Calculated properties

According to LDA on r2SCAN+rVV10 geometries, a substrate-free Hf$_{0.5}$Zr$_{0.5}$O$_{2}$ film 8 cation layers thick, cut parallel to the (201) plane of the antipolar Pbca crystal (hkl relative to a 10.0 Å × 5.2 Å × 5.1 Å cell, alternating Hf and Zr cation planes, each surface covered with 6 H$_{2}$O per 75 Å² cell) (remark: not checked against measurements) has an energy relative to the bulk monoclinic (P21/c) phase and free H2O at 0 K of -101.2 meV per cation and an energy of the crystal that it was cut from relative to the bulk monoclinic (P21/c) phase of 26.8 meV per cation.